Calculations on tetragonal intermetallic MgLa6In in P4/mmm with r2SCAN yield an average volume per atom of 33.3 A^3/atom.

With PBE, we obtain for TaAs in I41md a formation energy per atom of -0.49 eV/atom.

Calculations on orthorhombic nickel tungsten oxide in Cmmm (spin-unpolarized) with rev-vdW-DF2 (remark: doubtful) yield a DOS near E_F (about ±0.4 eV) of 0.579 states/eV per atom.

Calculations on MgGdCu5 in Pnma with PBE+U yield an average volume per atom of 15.8 A^3/atom.